When Rb2AgBrCl6 (I4/mmm) is calculated with r2SCAN+rVV10, the energy above the convex hull is 74 meV atom⁻¹, the energy of cohesion is 2.56 eV/atom and the mass per unit volume is 3.28 g cm⁻³.
We ran r²SCAN on BaNiAuSn2 (P4/nmm) and found that its density of electronic states at ε_F is 0.52 per eV per atom.
When Cm2Br5 (P21/m) is calculated with r2SCAN+rVV10, the energy above the convex hull is 0.0 meV atom⁻¹, the energy of cohesion is 4.21 eV/atom, the mass per unit volume is 7.08 g cm⁻³, the net magnetisation is 0.00 μB per formula unit and the SOC-corrected formation energy is -1.938 eV/atom.
We ran r2SCAN with spin–orbit coupling on RbK2TlBr6 (R3) and found that its spin-splitting energy ΔE (VB) is 24 meV, its α (VB spin splitting) is 0.16 eV Å and its spin-splitting energy ΔE (CB) is 0.00 meV.
When Ce2GaAl5 (Amm2) is calculated with r²SCAN, the main component V_zz of the EFG tensor at Ga is 1.32 ×10²¹ V/m², the η_Q(Ga) is 0.15, the Ga quadrupolar coupling magnitude is 5.44 MHz and the position of the highest-frequency peak in the gallium NQR spectrum is 2.73 MHz.
We ran r²SCAN on Tm2AlSi2 (Immm) and found that its compression modulus is 99 GPa.
We ran r²SCAN on Pd6PtAu (P4/mmm) and found that its elastic stiffness C11 is 234 GPa, its elastic stiffness C12 is 163 GPa, its elastic stiffness C13 is 168 GPa, its elastic stiffness C33 is 232 GPa, its elastic stiffness C44 is 68.1 GPa and its elastic stiffness C66 is 73.6 GPa.
We ran r²SCAN on Hf4C2BiSe (P-6m2) and found that its lightness (L*) is 78, its CIE 1976 a* coordinate is -3, its b* is 7 and its chroma C* is 8.